Calculated properties

Compound  Symmetry  System  Functional  Remark  Result  experimental value
MgBeSi2As4  I-4  -1% biaxial strain in the (001) plane  LDA  -  hole effective mass mh* harmonically averaged over directions 0.245 mₑ; strain-induced change in total energy 1.469 meV atom⁻¹; mean in-plane stress (negative in compression) -1.118 GPa  -
In4AlP2Sb3  C2  -  r2SCAN  -  hole effective mass mh* harmonically averaged over directions 0.114 mₑ  -
ScIn3S6  R32  R32 order with 50% unlike pairs  vdW-DF-cx  doubtful  hole effective mass mh* harmonically averaged over directions 0.889 mₑ  -
CdPb4S5  I4/mmm  -  PBEsol  -  hole effective mass mh* harmonically averaged over directions 0.200 mₑ  -
CaNaAuGeS4  C2  -  r2SCAN  -  hole effective mass mh* harmonically averaged over directions 0.957 mₑ  -
CH4N2Se  P21212  at 1 GPa  N12  doubtful  hole effective mass mh* harmonically averaged over directions 1.212 mₑ  -
BaCrO4  I41/a  -  PBEsol  -  hole effective mass mh* harmonically averaged over directions 2.311 mₑ  -
CdSe  R3m  -  PBEsol  -  hole effective mass mh* harmonically averaged over directions 0.141 mₑ  CdSe (P63mc): hole mass = 0.6 m_e (density-of-states)
MnS  P42/mnm  at 2.5 GPa  r2SCAN  -  hole effective mass mh* harmonically averaged over directions 1.753 mₑ; maximum local spin moment 3.984 μ_B  MnS (α, Fm-3m) at ambient pressure: ordered moment = 5 μB (for Mn, 4.2 K)
LiNbO3-type ZnSnO3  R3c  -  PBEsol  -  hole effective mass mh* harmonically averaged over directions 2.216 mₑ  -
NaInHfF6  P312  +1% biaxial strain in the (10-10) plane  GLLB-SC  doubtful  hole effective mass mh* harmonically averaged over directions 2.858 mₑ  -
tetragonal LaVO4  I41/amd  -  EV93  doubtful  hole effective mass mh* harmonically averaged over directions 1.673 mₑ  -
orthorhombic tridymite (SiO2)  C2221  +1% uniaxial strain along [100]  r2SCAN  doubtful  hole effective mass mh* harmonically averaged over directions 2.297 mₑ  -
KScSSe  R3m  -  PBEsol+U+SOC  -  hole effective mass mh* harmonically averaged over directions 0.405 mₑ  -
RaBi2O6  P-31m  on the lattice of RaSb2O6  PBEsol  -  hole effective mass mh* harmonically averaged over directions 2.035 mₑ  -
ScAl4N5  Imm2  -  r2SCAN  doubtful  hole effective mass mh* harmonically averaged over directions 1.506 mₑ  -